Relaxed structures from a DFT study of interstitial Ti at the perfect 60° dislocation in Si (Fd-3m)

They can include metastable forms and reference structures, such as a clean host or a free molecule. Learned potentials proposed many of the starting structures, and made any amorphous part.

The defect in the dipole's cell (Si576Ti, charge +1, net moment 3 μB), relaxed in r2SCAN:
577
Lattice="18.2425 -18.9558 -1.0481 21.6862 18.9558 0.6063 0 0 15.3992" pbc="T T T"
Si 23.827 -0.401 -0.189
Si 25.971 0.444 -0.199
Si 17.626 -2.761 -0.061
Si 19.823 -16.201 0.009
Si 22.108 -15.404 0.022
Si 15.476 -3.597 0.007
Si 22.1 -3.561 -0.034
Si 24.308 -2.737 -0.005
Si 15.493 -15.424 0.065
Si 15.641 -13.074 0.135
Si 22.272 -13.036 0.071
Si 24.545 -12.276 0.112
Si 17.846 -12.246 0.088
Si 17.891 -9.888 0.107
Si 24.589 -9.883 0.11
Si 20.102 -9.085 0.082
Si 13.499 -6.83 0.145
Si 20.047 -6.722 0.051
Si 26.834 -6.667 0.127
Si 15.641 -5.949 0.087
Si 22.259 -5.926 0.05
Si 11.298 -3.179 0.143
Si 13.541 -9.147 0.175
Si 26.845 -9.09 0.17
Si 29.089 -5.804 0.189
Si 29.068 -3.379 0.167
Si 11.341 -9.874 0.343
Si 10.892 -0.931 0.331
Si 31.576 -2.652 0.402
Si 9.127 -6.142 0.481
Si 38.798 -0.425 0.513
Si 32.258 -0.318 0.459
Si 34.527 0.416 0.509
Si 6.912 -6.783 0.602
Si 9.143 -3.857 0.587
Si 34.961 2.747 0.733
Si 4.99 -2.747 0.755
Si 30.783 3.864 0.924
Si 33.027 6.776 0.883
Si 5.434 -0.412 0.968
Si 7.709 0.308 1.038
Si 1.147 0.412 0.973
Si 30.809 6.148 1.006
Si 8.4 2.617 1.133
Si 28.596 9.867 1.139
Si 29.053 0.915 1.178
Si 28.634 3.164 1.343
Si 10.842 3.286 1.342
Si 10.84 5.739 1.297
Si 26.44 6.81 1.328
Si 13.086 9.053 1.317
Si 26.399 9.131 1.302
Si 24.301 13.067 1.347
Si 17.676 5.911 1.431
Si 24.296 5.935 1.389
Si 13.093 6.628 1.36
Si 19.887 6.708 1.429
Si 19.836 9.071 1.399
Si 15.341 9.857 1.372
Si 22.047 9.877 1.374
Si 22.096 12.236 1.394
Si 15.39 12.252 1.37
Si 17.664 13.018 1.412
Si 24.457 15.418 1.417
Si 15.622 2.723 1.495
Si 22.309 2.747 1.538
Si 17.829 3.545 1.513
Si 24.459 3.581 1.468
Si 17.838 15.385 1.466
Si 20.121 16.188 1.475
Si 13.975 -0.458 1.674
Si 20.541 -0.414 1.723
Si 27.185 -0.302 1.749
Si 16.114 0.387 1.663
Si 22.719 0.406 1.73
Si 18.76 -15.397 1.946
Si 18.754 -3.569 1.88
Si 25.532 -3.505 1.949
Si 14.376 -2.808 1.927
Si 20.938 -2.761 1.87
Si 16.524 -16.234 1.97
Si 18.93 -13.037 2.003
Si 21.169 -12.238 1.997
Si 21.218 -9.871 2.007
Si 16.796 -9.096 2.037
Si 23.456 -9.084 2.024
Si 16.737 -6.743 2.012
Si 23.416 -6.704 1.987
Si 18.922 -5.928 1.968
Si 25.65 -5.89 2.026
Si 12.363 -3.906 2.047
Si 27.77 -2.617 2.002
Si 14.579 -12.258 2.068
Si 14.612 -9.922 2.096
Si 27.971 -9.931 2.114
Si 30.224 -6.638 2.143
Si 12.435 -6.188 2.123
Si 32.512 -5.896 2.242
Si 10.236 -9.159 2.306
Si 32.664 -3.511 2.32
Si 31.179 0.714 2.272
Si 10.229 -6.86 2.367
Si 35.002 -2.757 2.351
Si 35.501 -0.426 2.439
Si 8.124 -2.952 2.547
Si 37.772 0.386 2.453
Si 5.864 -5.964 2.551
Si 5.938 -3.637 2.648
Si 33.963 3.621 2.674
Si 10.845 -0.898 2.776
Si 31.761 2.94 2.768
Si 34.059 5.95 2.777
Si 2.19 -0.399 2.898
Si 4.478 0.404 2.937
Si 8.567 -0.67 2.959
Si 4.953 2.741 2.995
Si 29.713 6.837 2.981
Si 29.696 9.139 3.038
Si 7.299 3.462 3.061
Si 7.418 5.852 3.094
Si 27.549 6.052 3.24
Si 9.707 6.591 3.199
Si 11.961 9.888 3.225
Si 25.309 9.932 3.221
Si 12.149 2.622 3.322
Si 14.286 5.873 3.306
Si 16.52 6.689 3.344
Si 23.19 6.727 3.314
Si 16.482 9.069 3.308
Si 23.137 9.081 3.291
Si 18.72 9.857 3.324
Si 18.773 12.226 3.334
Si 25.344 12.259 3.256
Si 21.013 13.028 3.329
Si 25.555 2.795 3.412
Si 14.396 3.491 3.384
Si 21.175 3.558 3.444
Si 27.638 3.727 3.373
Si 21.007 5.916 3.36
Si 21.191 15.388 3.389
Si 23.434 16.219 3.371
Si 12.69 0.304 3.503
Si 18.993 2.747 3.459
Si 17.223 -0.424 3.629
Si 19.386 0.4 3.62
Si 23.923 -0.393 3.68
Si 26.09 0.486 3.677
Si 22.103 -3.557 3.817
Si 17.633 -2.767 3.796
Si 24.316 -2.741 3.842
Si 19.823 -16.197 3.86
Si 15.47 -15.429 3.902
Si 22.105 -15.396 3.871
Si 22.271 -13.03 3.92
Si 17.842 -12.25 3.936
Si 20.1 -9.086 3.93
Si 20.048 -6.721 3.898
Si 15.64 -5.956 3.942
Si 22.26 -5.924 3.898
Si 15.487 -3.602 3.852
Si 11.22 -2.998 3.857
Si 15.632 -13.075 3.973
Si 24.544 -12.269 3.959
Si 17.888 -9.89 3.955
Si 24.59 -9.877 3.958
Si 26.846 -9.081 4.017
Si 13.512 -6.871 4.05
Si 26.835 -6.657 3.973
Si 29.085 -5.77 4.033
Si 29.073 -3.321 3.981
Si 13.544 -9.181 4.054
Si 11.338 -9.901 4.198
Si 31.493 -2.635 4.193
Si 32.068 -0.304 4.21
Si 9.136 -6.095 4.319
Si 34.407 0.413 4.328
Si 6.922 -6.754 4.446
Si 9.135 -3.797 4.412
Si 38.805 -0.43 4.366
Si 5.015 -2.749 4.621
Si 34.928 2.737 4.564
Si 33.016 6.746 4.738
Si 1.133 0.418 4.817
Si 30.801 3.787 4.771
Si 5.534 -0.424 4.859
Si 30.803 6.086 4.862
Si 7.879 0.287 4.976
Si 8.432 2.623 4.994
Si 28.598 9.894 4.986
Si 26.423 6.86 5.129
Si 26.393 9.17 5.126
Si 10.857 3.294 5.201
Si 10.847 5.743 5.152
Si 24.295 5.944 5.235
Si 13.098 6.63 5.213
Si 13.088 9.054 5.169
Si 15.343 9.855 5.225
Si 22.048 9.878 5.224
Si 15.393 12.249 5.225
Si 22.097 12.238 5.245
Si 24.308 13.061 5.208
Si 15.612 2.723 5.342
Si 28.716 2.984 5.319
Si 24.444 3.589 5.323
Si 17.673 5.907 5.282
Si 19.886 6.705 5.282
Si 19.836 9.071 5.251
Si 17.666 13.014 5.262
Si 17.841 15.38 5.318
Si 24.473 15.416 5.281
Si 20.121 16.185 5.324
Si 22.299 2.754 5.382
Si 17.826 3.539 5.363
Si 13.844 -0.504 5.497
Si 16.011 0.375 5.497
Si 22.712 0.411 5.546
Si 20.549 -0.415 5.555
Si 18.757 -3.573 5.734
Si 20.938 -2.762 5.719
Si 27.243 -0.321 5.672
Si 16.509 -16.232 5.812
Si 18.752 -15.402 5.794
Si 21.165 -12.242 5.848
Si 23.412 -6.708 5.837
Si 18.929 -5.931 5.819
Si 12.291 -3.738 5.81
Si 25.533 -3.512 5.797
Si 14.378 -2.812 5.764
Si 18.925 -13.041 5.852
Si 14.595 -12.274 5.923
Si 21.215 -9.874 5.857
Si 16.801 -9.095 5.888
Si 23.454 -9.088 5.874
Si 16.745 -6.741 5.863
Si 12.387 -6.062 5.939
Si 25.646 -5.894 5.877
Si 27.779 -2.641 5.858
Si 14.629 -9.948 5.955
Si 27.973 -9.921 5.962
Si 30.225 -6.617 5.986
Si 10.24 -9.143 6.145
Si 32.513 -5.874 6.088
Si 32.64 -3.483 6.118
Si 10.221 -6.84 6.206
Si 34.986 -2.754 6.189
Si 35.465 -0.419 6.248
Si 31.367 0.658 6.219
Si 37.752 0.387 6.286
Si 5.881 -5.957 6.408
Si 8.186 -2.951 6.421
Si 29.088 0.882 6.394
Si 5.982 -3.627 6.513
Si 34.001 3.626 6.533
Si 31.816 2.938 6.632
Si 34.075 5.952 6.63
Si 2.166 -0.395 6.729
Si 4.436 0.416 6.747
Si 4.951 2.747 6.837
Si 29.708 6.85 6.814
Si 8.769 -0.727 6.917
Si 7.299 3.478 6.901
Si 7.418 5.864 6.939
Si 29.702 9.15 6.876
Si 9.707 6.601 7.047
Si 27.571 3.896 7.126
Si 27.502 6.177 7.054
Si 23.14 9.087 7.142
Si 11.961 9.902 7.072
Si 25.325 9.911 7.085
Si 25.361 12.248 7.114
Si 12.152 2.59 7.181
Si 25.558 2.798 7.246
Si 14.393 3.48 7.238
Si 14.283 5.865 7.159
Si 21.013 5.916 7.211
Si 16.516 6.684 7.194
Si 23.196 6.735 7.163
Si 16.48 9.064 7.157
Si 18.717 9.855 7.175
Si 18.77 12.223 7.185
Si 21.009 13.025 7.179
Si 21.184 15.385 7.238
Si 23.42 16.223 7.214
Si 18.994 2.747 7.31
Si 21.177 3.555 7.297
Si 17.22 -0.42 7.445
Si 12.754 0.277 7.426
Si 23.818 -0.402 7.514
Si 19.396 0.4 7.452
Si 25.954 0.448 7.495
Si 17.626 -2.762 7.639
Si 19.821 -16.201 7.709
Si 22.108 -15.403 7.722
Si 22.257 -5.927 7.749
Si 15.476 -3.597 7.707
Si 22.1 -3.562 7.665
Si 24.306 -2.739 7.683
Si 15.485 -15.43 7.765
Si 15.638 -13.079 7.833
Si 22.273 -13.035 7.771
Si 24.547 -12.273 7.812
Si 17.843 -12.249 7.788
Si 17.889 -9.89 7.806
Si 24.592 -9.878 7.809
Si 20.1 -9.086 7.782
Si 13.499 -6.831 7.845
Si 20.046 -6.723 7.751
Si 26.838 -6.653 7.822
Si 15.641 -5.95 7.787
Si 29.082 -3.307 7.843
Si 11.298 -3.179 7.843
Si 13.54 -9.149 7.874
Si 26.848 -9.079 7.868
Si 29.089 -5.761 7.887
Si 11.341 -9.878 8.041
Si 31.522 -2.627 8.031
Si 10.892 -0.931 8.031
Si 32.231 -0.325 8.135
Si 9.127 -6.142 8.181
Si 38.79 -0.424 8.214
Si 34.503 0.401 8.213
Si 6.913 -6.783 8.303
Si 9.143 -3.856 8.287
Si 34.953 2.735 8.424
Si 4.99 -2.747 8.455
Si 30.795 3.843 8.59
Si 33.026 6.772 8.577
Si 5.434 -0.412 8.668
Si 7.709 0.309 8.738
Si 1.142 0.412 8.675
Si 30.812 6.129 8.698
Si 29.036 0.918 8.837
Si 8.4 2.618 8.833
Si 28.596 9.867 8.838
Si 28.639 3.166 9.028
Si 10.842 3.286 9.041
Si 10.841 5.74 8.996
Si 26.437 6.818 9.032
Si 13.085 9.057 9.015
Si 26.398 9.137 9.006
Si 24.301 13.067 9.048
Si 17.676 5.911 9.131
Si 24.292 5.944 9.088
Si 13.093 6.63 9.06
Si 19.887 6.709 9.129
Si 19.836 9.072 9.099
Si 15.342 9.856 9.072
Si 22.046 9.877 9.074
Si 22.095 12.237 9.094
Si 15.391 12.25 9.065
Si 17.664 13.019 9.112
Si 24.457 15.418 9.118
Si 15.622 2.723 9.195
Si 22.307 2.75 9.238
Si 17.829 3.545 9.213
Si 24.452 3.595 9.16
Si 17.836 15.388 9.158
Si 20.12 16.188 9.174
Si 13.976 -0.459 9.374
Si 20.537 -0.413 9.425
Si 27.173 -0.283 9.445
Si 16.114 0.386 9.362
Si 22.713 0.408 9.43
Si 18.759 -15.397 9.646
Si 18.754 -3.569 9.581
Si 25.531 -3.501 9.639
Si 14.376 -2.808 9.627
Si 20.938 -2.76 9.568
Si 16.521 -16.234 9.67
Si 18.929 -13.037 9.702
Si 21.168 -12.238 9.697
Si 21.218 -9.871 9.706
Si 16.796 -9.097 9.736
Si 23.456 -9.083 9.723
Si 16.737 -6.744 9.712
Si 23.416 -6.703 9.686
Si 18.921 -5.928 9.668
Si 25.65 -5.886 9.723
Si 12.363 -3.907 9.747
Si 27.76 -2.595 9.695
Si 14.578 -12.26 9.766
Si 14.612 -9.923 9.795
Si 27.971 -9.927 9.811
Si 30.22 -6.625 9.836
Si 12.435 -6.189 9.822
Si 32.513 -5.902 9.941
Si 32.67 -3.518 9.919
Si 31.16 0.711 9.948
Si 10.237 -9.161 10.004
Si 35.003 -2.756 10.047
Si 10.229 -6.861 10.066
Si 35.491 -0.423 10.14
Si 8.124 -2.952 10.247
Si 37.766 0.386 10.159
Si 5.864 -5.963 10.251
Si 5.938 -3.637 10.348
Si 33.962 3.617 10.365
Si 10.846 -0.898 10.476
Si 31.762 2.931 10.45
Si 34.058 5.947 10.472
Si 2.19 -0.399 10.597
Si 4.478 0.405 10.636
Si 8.568 -0.67 10.659
Si 4.953 2.741 10.694
Si 29.716 6.83 10.671
Si 29.698 9.134 10.735
Si 7.299 3.463 10.76
Si 7.419 5.854 10.793
Si 27.552 6.051 10.939
Si 9.707 6.594 10.898
Si 11.959 9.896 10.922
Si 25.308 9.934 10.924
Si 12.149 2.622 11.022
Si 14.286 5.873 11.005
Si 16.52 6.689 11.044
Si 23.189 6.729 11.015
Si 16.481 9.07 11.008
Si 23.136 9.083 10.992
Si 18.72 9.858 11.025
Si 18.772 12.227 11.035
Si 25.344 12.261 10.958
Si 21.013 13.028 11.03
Si 25.546 2.815 11.101
Si 14.396 3.491 11.083
Si 21.173 3.559 11.144
Si 27.642 3.723 11.056
Si 21.006 5.917 11.06
Si 21.189 15.388 11.089
Si 23.433 16.219 11.071
Si 12.69 0.304 11.202
Si 18.992 2.747 11.16
Si 17.221 -0.425 11.33
Si 19.384 0.4 11.322
Si 23.921 -0.386 11.38
Si 26.079 0.515 11.361
Si 22.105 -3.554 11.516
Si 17.634 -2.768 11.496
Si 24.32 -2.734 11.534
Si 19.824 -16.197 11.559
Si 15.472 -15.425 11.603
Si 22.105 -15.395 11.57
Si 22.271 -13.03 11.62
Si 17.843 -12.248 11.635
Si 20.102 -9.084 11.63
Si 20.049 -6.719 11.597
Si 15.64 -5.957 11.642
Si 22.263 -5.921 11.597
Si 15.487 -3.603 11.552
Si 11.22 -2.999 11.556
Si 15.633 -13.071 11.672
Si 24.544 -12.27 11.659
Si 17.889 -9.888 11.654
Si 24.589 -9.878 11.656
Si 26.845 -9.084 11.716
Si 13.511 -6.872 11.749
Si 26.831 -6.66 11.67
Si 29.081 -5.781 11.74
Si 29.055 -3.338 11.654
Si 13.543 -9.182 11.753
Si 31.557 -2.693 11.824
Si 11.336 -9.904 11.896
Si 32.066 -0.288 11.888
Si 9.136 -6.096 12.018
Si 34.412 0.422 12.044
Si 6.922 -6.756 12.144
Si 9.135 -3.798 12.111
Si 38.808 -0.431 12.064
Si 5.015 -2.749 12.321
Si 34.928 2.747 12.261
Si 30.801 3.782 12.45
Si 33.016 6.743 12.433
Si 1.135 0.419 12.516
Si 5.535 -0.424 12.558
Si 30.8 6.086 12.559
Si 7.879 0.287 12.676
Si 8.433 2.623 12.693
Si 28.599 9.892 12.682
Si 26.425 6.856 12.828
Si 26.395 9.168 12.826
Si 10.857 3.294 12.9
Si 10.846 5.743 12.85
Si 24.295 5.946 12.936
Si 13.097 6.63 12.91
Si 13.088 9.054 12.864
Si 15.342 9.856 12.925
Si 22.047 9.877 12.925
Si 22.097 12.238 12.946
Si 15.392 12.25 12.925
Si 24.307 13.063 12.909
Si 15.611 2.723 13.042
Si 28.724 2.971 13.004
Si 24.445 3.592 13.022
Si 17.673 5.907 12.983
Si 19.885 6.705 12.982
Si 19.836 9.071 12.951
Si 17.664 13.014 12.964
Si 17.835 15.379 13.016
Si 24.473 15.417 12.981
Si 20.118 16.185 13.024
Si 22.299 2.755 13.082
Si 17.826 3.539 13.064
Si 13.843 -0.504 13.197
Si 16.01 0.375 13.197
Si 22.712 0.413 13.248
Si 20.55 -0.414 13.257
Si 27.238 -0.307 13.341
Si 18.759 -3.572 13.434
Si 20.941 -2.76 13.419
Si 16.513 -16.227 13.511
Si 18.756 -15.399 13.494
Si 21.167 -12.239 13.548
Si 23.414 -6.703 13.537
Si 18.93 -5.929 13.519
Si 12.291 -3.738 13.51
Si 25.52 -3.513 13.502
Si 14.378 -2.812 13.464
Si 27.766 -2.626 13.545
Si 18.927 -13.038 13.552
Si 14.599 -12.269 13.623
Si 21.217 -9.871 13.557
Si 16.802 -9.093 13.587
Si 23.456 -9.085 13.574
Si 16.746 -6.74 13.563
Si 12.386 -6.063 13.638
Si 25.655 -5.898 13.579
Si 14.629 -9.944 13.655
Si 27.971 -9.924 13.661
Si 30.225 -6.631 13.684
Si 10.239 -9.145 13.844
Si 32.507 -5.88 13.79
Si 32.669 -3.488 13.822
Ti 30.338 -1.663 13.759
Si 10.22 -6.842 13.905
Si 35 -2.744 13.898
Si 31.42 0.743 13.922
Si 35.482 -0.414 13.95
Si 37.764 0.391 13.985
Si 5.881 -5.958 14.106
Si 8.185 -2.951 14.12
Si 29.094 0.882 14.146
Si 5.982 -3.628 14.212
Si 34.017 3.638 14.238
Si 34.075 5.964 14.331
Si 2.169 -0.395 14.428
Si 4.438 0.416 14.446
Si 31.811 3.018 14.351
Si 4.952 2.747 14.536
Si 29.708 6.848 14.512
Si 8.769 -0.727 14.616
Si 7.299 3.477 14.6
Si 7.417 5.863 14.638
Si 29.7 9.15 14.574
Si 27.507 6.162 14.748
Si 9.707 6.599 14.746
Si 27.58 3.874 14.824
Si 23.141 9.085 14.843
Si 11.962 9.893 14.77
Si 25.326 9.91 14.784
Si 25.362 12.247 14.813
Si 12.151 2.59 14.88
Si 25.56 2.792 14.944
Si 14.392 3.48 14.937
Si 14.282 5.865 14.858
Si 21.014 5.915 14.911
Si 16.516 6.684 14.894
Si 23.198 6.732 14.866
Si 16.479 9.064 14.858
Si 18.717 9.855 14.874
Si 18.77 12.222 14.885
Si 21.009 13.025 14.879
Si 21.183 15.385 14.937
Si 23.419 16.224 14.913
Si 18.995 2.747 15.01
Si 21.178 3.555 14.998
Si 17.22 -0.42 15.145
Si 12.752 0.277 15.125
Si 19.396 0.4 15.152
